Simulation summary

We ran r2SCAN on N on O's site next to Y on Ti's site in anatase TiO2 (I41/amd) (in its lowest form at each charge) (remark: the supercell may bias an open shell's anisotropy; not checked against measurements) and found that its lowest principal value of the elastic dipole tensor for q = +1, E$_F$ = E$_{VBM}$ (positive = expansive) is 23.7 eV, its intermediate principal value of the elastic dipole tensor (positive = expansive) for charge state +1, Fermi level at the VBM is 24.1 eV and its largest elastic dipole eigenvalue at charge +1, Fermi energy at the valence-band maximum (positive if the lattice expands) is 27.8 eV. When an O atom (bonded to 3 Zn; 3.71 Å from the defect) at interstitial H (charge +1; as a hydroxyl; nearest metals Zn at 2.4 Å, Zn at 2.5 Å, Zn at 2.6 Å, Zn at 3.2 Å and Zn at 3.2 Å) in amorphous GaZnO_x (Ga/Zn = 1/2) is calculated with LAK on r2SCAN geometries (remark: such values missed their lab check; a learned potential made the glass), the ¹⁷O NMR quadrupolar coupling parameter C_Q is 3.37 MHz. When a single Au atom adsorbed at a close-packed step of Rh(100) is calculated with RPBE (remark: the same calculation in r2SCAN+rVV10 missed its lab check on metal adatoms), the adatom adsorption energy at the lower step edge, referenced to the isolated atom (negative if bound) is -2.956 eV. We ran r2SCAN+rVV10 on the band of the rock of CH3 bonded to N (mixed with the antisymmetric N-C stretch of CH3 bonded to N; the 3rd highest in wavenumber of 3 such; one mode per cell) at the reacting site after the step Zn-O-H* + Hf(NMe2)4 → Zn-O-Hf(NMe2)3* + HNMe2 (earlier: ZnMe2 binds at O-H and loses Me as CH4, then H2O replaces the grafted group's Me with OH, releasing CH4) on SiO$_2$(101) (α-cristobalite, 4.9 single silanols/nm²) (in-plane cell area of 1.6 nm²) (remark: such values missed their lab check in r2SCAN+rVV10; the product may have lower forms) and found that its harmonic vibrational wavenumber ν̃ is 1064 1/cm and its harmonic band position after H → D exchange is 828 1/cm. When the Ti$_\text{Hf}$ defect in orthorhombic hafnium oxide (Pca2$_1$) (charge -2, spin 1, about C1 symmetry, nucleus: O with 3 Hf at 2.03 to 2.14 Å, 3.55 Å from the atom with the most spin) is calculated with HSE06 (remark: the electron may be partly the host's own), the oxygen-17 hyperfine interaction tensor eigenvalue closest to zero is -1.90 MHz, the oxygen-17 hyperfine interaction tensor eigenvalue with the middle absolute value is -2.00 MHz, the oxygen-17 hyperfine interaction tensor eigenvalue farthest from zero is -3.76 MHz and the core-polarisation term of the isotropic ¹⁷O HFCC is 0.31 MHz. We ran PBEsol on the band of the symmetric C-H stretch of CH3 bonded to Si (3 modes per cell) at the reacting site after the step SiMe3(NMe2) → SiMe3* + NMe2* on bare (110)-oriented Cu (in-plane cell area of 1.1 nm²) (remark: such values missed their lab check in r2SCAN+rVV10; the product may have lower forms) and found that its intensity-weighted harmonic frequency ΣI_iω_i/ΣI_i is 2912 1/cm. We ran transition-state theory on r2SCAN+rVV10 on the reaction La-O + H2 → La-H + H-O of one molecule with one La-O bond in vitreous LaAlO$_3$ (for cleavage of one typical La–O bond of length 2.68 Å, La center bound to 6 O, departing O bound to 1 Al and 3 La, angles at O of 92°, 100° and 141° to the bond) (remark: not checked against measurements; a learned potential made the glass; other bonds change too; the attacked bond doesn't fully break; no tunnelling or back reaction) and found that its log10(A/s⁻¹) at 25 °C (ZPE term included in A) is 12.9, its log10(A/s⁻¹) at 400 °C (ZPE term included in A) is 12.8 and its log10(A/s⁻¹) at 900 °C (ZPE term included in A) is 12.7. We ran r2SCAN on an additional yttrium atom in the amorphous Ni$_{55}$W$_{45}$ matrix (optimized from starting points in the largest free-volume pockets, avg. over sites) (remark: not checked against measurements; a learned potential made the glass) and found that its solution energy referenced to bulk Y is 0.80 eV. We ran r2SCAN on HSE06 geometries on a Ca$_\text{Al}$-Cu$_\text{i}$ pair in alpha-alumina (charge +1, spin 1/2, about C1 symmetry, nucleus: O with 4 Al at 1.89 to 2.09 Å and 1 Cu at 2.03 Å, 2.03 Å from the atom with the most spin) (remark: in a test radical the isotropic part was over 25% off the all-electron value) and found that its isotropic part of the ¹⁷O hyperfine tensor is -12.1 MHz and its ¹⁷O dipolar hyperfine coupling T (A∥ = a$_{iso}$ + 2T) is -7.08 MHz. We ran HSE06 on substitutional N at the Si site near the interface between SiO$_2$ and the polar faces of 4H-SiC (C-coordinated site (CN = 4) in 4H-SiC, d = 0.6 Å from interface 2, (000$\bar{1}$) C face in contact with SiO$_2$) (remark: one site in one model) and found that its total spin moment in charge state -2 is 1 μB, its nearest-neighbor distance of the N atom, to C, charge state -2 is 1.419 angstrom, its atomic charge of N in the intrinsic atomic orbital basis, charge state -2 is -0.77 e and its Hirshfeld spin population of the most spin-polarized atom, C, charge state -2 is 0.41 μB. We ran harmonic transition-state theory on rev-vdW-DF2 on the reaction NiCp(NO)* → Ni(NO)* + (Cp)* on Ni-terminated δ-Ni2Si(100) (axes b < a < c) precovered with 4.8 I per nm² (in-plane cell area 1.05 nm²) (remark: this method missed its lab check on clean surfaces' barriers; the saddle has no imaginary mode on a rigid slab; may be too fast, as any rise to the separated fragments isn't counted) and found that its decadic logarithm of the forward rate coefficient in s⁻¹ at 200 °C is 2.8, its decadic logarithm of the forward rate coefficient in s⁻¹ at 300 °C is 4.5, its decadic logarithm of the forward rate coefficient in s⁻¹ at 400 °C is 5.7 and its log10 of the reactive sticking coefficient at 300 °C, neglecting site blocking by the layer is -1.0. When the aqueous oxidation of the Ge-Si bond of Ge(OH)-Si at a corner of a ten-atom cage cut from silicon and capped with H, as on a (111) face, with Si elsewhere (a cluster model of SiGe) by HO2⁻ (with 3 extra water molecules treated explicitly, 1 mol L⁻¹ etchant, oxidation via a multistep mechanism) is calculated with LC-ωPBE-D3(BJ)/SMD//B3LYP-D4 (remark: this method missed its lab check; the change with temperature is unreliable; ωB97M-V's barriers for Ge and SiGe are far above those from measured etch rates), the base-10 logarithm of the per-bond Eyring rate in s⁻¹ at 80 °C and an etchant concentration of 1 mol L⁻¹ is 2.1.